Computed values

- the gas-phase dissociative electron attachment e⁻ + Hacnac → acnac + H⁻, parent molecule: 4-methylamino-3-penten-2-one, acnac: the neutral radical of the 4-methylamino-3-penten-2-onato ligand: ωB97M-V//ωB97X-D3(BJ) (remark: not checked against measurements) reaction threshold energy from thermochemistry at 0 K 3.31 eV
- H<sub>2</sub>O<sub>2</sub> adsorption complex on clean Ti(0001), coverage 0.84 per nm², reacted: split into 2 × OH (on Ti), 1 O-O bond opened: vdW-DF2 d<sub>min</sub>(O_ads-Ti_surf) 2.13 Å
- gaseous P(CF3)⁻, anion of: (trifluoromethyl)phosphorus: ωB97M-V//ωB97X-D3(BJ) ground-state spin multiplicity (2S + 1) 2
- (111) face of TiN with a full O adlayer, one-third H-capped, occupying the positions of the missing next N layer, C atom (in C6H20N3Sn, which has no bond to the surface; bonded to 3 H and N; one of 6 alike) of reacted Sn(NMe2)4 (split into C6H20N3Sn (with H2 from the slab, with no bond to the surface) and C2H7N (with H from the slab, with no bond to the surface)), coverage = 1.08/nm2: r2SCAN ΔSCF on r2SCAN+rVV10 geometries (remark: not checked against measurements; an idealized termination; other products may be lower) initial-state C 1s binding-energy shift vs. C bound to 3 H and N in Sn(NMe2)4(g), with the adsorbate-free surface's work function added 0.21 eV